Computed values

crystal & space group & system & functional & remark & computed energy gap [eV] & experiment \\
\hline
TiO$_{2}$ & P4$_{2}$/nmc & keeping the HfO$_{2}$ lattice & AM05 & - & 1.7 & unstrained TiO2 (anatase, I41/amd): band gap 3.2 eV (bulk) \\
NbRu & P4/mmm & -0.5% uniaxial strain along [110] & r²SCAN & - & 0.0 & - \\
rock-salt TiC & Fm-3m & at 7.5 GPa & AM05 & - & 0.0 & - \\
TaVC$_{2}$ & P$\bar{6}$ & (11$\bar{2}$0) biaxial strain, ε$_{∥}$ = +2.4%, ε$_{⊥}$ = 0 & r²SCAN & - & 0.0 & - \\
Al$_{2}$Ga$_{6}$P$_{7}$As & P3m1 & (0001) biaxial strain, ε$_{∥}$ = +2.25%, ε$_{⊥}$ = 0 & HSE06@PBE & - & 1.8 & - \\
PdTiZr$_{2}$Si$_{4}$ & Pm & -2.4% (010) biaxial strain & GGA-PBEsol & - & 0.0 & - \\
KCsSiF$_{6}$ & F$\bar{4}$3m & uniaxially strained by -0.75% along [110] & HSE06@PBE & - & 9.4 & - \\
β-tridymite SiO2 & P63/mmc & +0.8% uniaxial strain along [0001] & HSE06@PBE & - & 7.1 & unstrained SiO2 (amorphous, fused silica): band gap 9.0 eV (298 K) \\
MoCrN$_{2}$ & P3m1 & keeping the WMoN$_{2}$ lattice & GGA-PBE & - & 0.0 & - \\
rock-salt PbTe & Fm$\bar{3}$m & - & HSE03 & - & 1.1 & band gap 0.31 eV (rock salt, 300 K) \\
CdSnO2 & P4mm & on the lattice of MgSnO2 & HSE06@PBE & - & 1.0 & - \\
Ga$_{2}$B$_{4}$N$_{3}$P$_{3}$ & P3m1 & - & rev-vdW-DF2 & - & 0.0 & - \\
LuYSi$_{2}$O$_{7}$ & C2 & uniaxially strained by +0.75% along [010] & HSE06@PBE & - & 6.8 & - \\
fluorite-type Al$_{2}$Pt & Fm$\bar{3}$m & - & PBE+SOC & - & 0.0 & band gap 0 eV (a metal, no gap) \\
OsV$_{6}$Ge & Pm$\bar{3}$ & - & revPBE & - & 0.0 & - \\
Al$_{4}$PAs$_{3}$ & Pmm2 & - & revPBE & - & 1.4 & - \\
SnO & - & ultrathin sheet, under an in-plane biaxial strain of +2% & GGA-PBEsol & - & 2.8 & - \\
BiAsS4 & I41/a & - & GGA-PBE & - & 0.0 & - \\
GeSi$_{5}$ & C2/m & - & HSE06@PBE & - & 0.9 & - \\
In$_{6}$As$_{5}$N & P31m & +2.4% (0001) biaxial strain & HSE & - & 0.0 & - \\
AlInSe$_{3}$ & P6$_{3}$/mmc & pressure: 6 GPa & GW (G0W0 from PBE) & doubtful: the step to a band edge, which was taken from another method's bands, may not hold here & 0.7 & - \\
TiZr$_{3}$S$_{8}$ & Amm2 & pressure: 1.5 GPa & LDA & - & 0.4 & - \\
Ca2ZrTiO4S2 & I4mm & on the lattice of Pb2ZrTiO4S2 & HSE & - & 3.2 & - \\
AlBN$_{2}$ & P$\bar{4}$m2 & (100) biaxial strain, ε$_{∥}$ = +2%, ε$_{⊥}$ = 0 & HSE06@PBE & - & 4.4 & - \\
LiNaTe$_{2}$ & P3m1 & - & WC & - & 0.0 & - \\
Ba$_{2}$OCl$_{2}$ & Cmmm & keeping the Ba$_{2}$OBr$_{2}$ lattice & HSE06@PBE & - & 4.6 & - \\
Sn$_{2}$ZnCdO$_{6}$ & R3 & - & HSE06@PBE & - & 2.9 & - \\
CaBe2Ge2-type Pt$_{2}$SrAs$_{2}$ & - & -2.4% (100) biaxial strain & WC & - & 0.0 & unstrained Pt2SrAs2 (CaBe2Ge2 type, P4/nmm): band gap 0 eV (a metal, no gap) \\
SnW2MoS8 & P3m1 & - & optB88-vdW & - & 0.0 & - \\
ScBiO$_{3}$ & R3c & (0001) biaxial strain, ε$_{∥}$ = -1.5%, ε$_{⊥}$ = 0 & GW (G0W0 from PBEsol) & - & 4.0 & - \\
Sn$_{3}$CuO$_{4}$ & P4mm & keeping the CdSn$_{3}$O$_{4}$ lattice & rev-vdW-DF2 & - & 0.0 & - \\
Ga$_{2}$PSb & P$\bar{4}$m2 & - & HSEsol & - & 0.6 & - \\